DFT results

Task: estimate the r2SCAN result for Cd on In's site next to Sn on In's site in zinc-blende InP (F-43m) (charge 0) (remark: such values missed their lab check, which had only other elements; one k-point can split like atoms by about 0.3 eV).
Answer: P 2p XPS binding energy shift from the pristine host (initial-state approximation, one atom 1.4 Å away from the defect center) 0.13 eV, initial-state P 2p core-level binding energy shift relative to the pristine crystal, averaged over 2 atoms at 3.3 Å from the defect center (lower value of 2 inequivalent site types at that distance) -0.31 eV, initial-state P 2p core-level binding energy shift relative to the pristine crystal, averaged over 2 atoms at 3.3 Å from the defect center (higher value of 2 inequivalent site types at that distance) 0.38 eV, initial-state In 3d core-level binding-energy shift relative to the perfect crystal, averaged over 4 atoms 3.6 Å from the defect center 0.01 eV, initial-state P 2p BE shift vs. pristine bulk (one atom at 4.4 Å from the defect center, lower-valued of 2 distinct environments there) -0.31 eV and initial-state chemical shift of the phosphorus 2p binding energy, referenced to the perfect lattice, for the atom with the higher value of 2 distinct kinds lying 4.4 Å from the centre of the defect 0.41 eV

Q: What does r2SCAN give for Hg on Ga's site in zinc-blende GaP (F-43m) (charge -1) (remark: such values missed their lab check, which had only other elements; one k-point can split like atoms by about 0.3 eV)?
A: The initial-state P 2p core-level binding-energy shift relative to the perfect crystal, averaged over 4 atoms 2.5 Å from the defect center is -0.58 eV and the initial-state Ga 2p core-level binding-energy shift relative to the perfect crystal, averaged over 12 atoms 3.9 Å from the defect center is -0.37 eV.